First-principles data

r2SCAN ΔSCF on r2SCAN+rVV10 geometries gives a Co atom (in C2CoO2; bonded to 2 C, and to 2 O of the surface) of the adsorbed product of the step O-H* + CoCp(CO)2 → O-Co(CO)2* + CpH on hydroxylated α-Al2O3(0001) surface with 15.3 bridging OH groups per nm² (adsorbate coverage of 0.73 per nm²) (remark: not checked against measurements; the product may have lower forms; less sure for a transition metal in a compound) an initial-state part of the Co 2p3/2 shift (relative to Co bonded to 7 C in gaseous CoCp(CO)2) of -0.81 eV.